## single Al adatom at an In-substituted B-type step of Al(111), with every second edge atom replaced by In
RPBE results
remark: the same calculation in r2SCAN+rVV10 missed its lab check on metal adatoms; the adatom is metastable, as it's lower once it enters or rearranges the surface; the added element's arrangement is assumed
energy change on adsorbing a free atom at the step's foot (negative if bound): -2.781 eV

## single ruthenium adatom at the Al-substituted A step (square microfacet) of Ru(0001), Al in every third edge site
DFT-PBEsol results
remark: the same calculation in r2SCAN+rVV10 missed its lab check on metal adatoms; the added element's arrangement is assumed
energy change on adsorbing a free atom at the step's foot (negative if bound): -7.400 eV

## single Rh adatom at an A-type step on Rh(111) with Ru in every other edge site
DFT-PBEsol results
remark: the same calculation in r2SCAN+rVV10 missed its lab check on metal adatoms; the added element's arrangement is assumed
energy change on adsorbing a free atom at the step's foot (negative if bound): -6.445 eV

## single Rh atom adsorbed at a close-packed step of Ir(100)
DFT-PBEsol results
remark: the same calculation in r2SCAN+rVV10 missed its lab check on metal adatoms
energy change on adsorbing a free atom at the step's foot (negative if bound): -6.787 eV

## single Ir atom adsorbed at an A-type, square-microfaceted step of Co(0001)
RPBE results
remark: the same calculation in r2SCAN+rVV10 missed its lab check on metal adatoms
energy change on adsorbing a free atom at the step's foot (negative if bound): -6.011 eV

## a single Cu adatom at an A step (with a square microfacet), with Ag in every second site of its edge, of Cu(111)
r2SCAN+rVV10 results
remark: this method missed its lab check on metal adatoms; the added element's arrangement is assumed
energy change on adsorbing a free atom at the step's foot (negative if bound): -3.762 eV

## single Al atom adsorbed at a close-packed step of Mo(110)
RPBE results
remark: the same calculation in r2SCAN+rVV10 missed its lab check on metal adatoms
energy change on adsorbing a free atom at the step's foot (negative if bound): -4.246 eV

## single Ru atom adsorbed at an A-type, square-microfaceted step of Pt(111)
r2SCAN+rVV10 results
remark: this method missed its lab check on metal adatoms; the adatom is metastable, as it's lower once it enters or rearranges the surface; the slab's magnetism may be an artefact
energy change on adsorbing a free atom at the step's foot (negative if bound): -5.826 eV